{"formula": "PdGeSeS₂", "sg": "C2/m, #12", "xc": "r2SCAN+rVV10", "energy above hull [meV/atom]": 2, "cohesive energy [eV/atom]": 3.87, "density [g/cm³]": 4.77}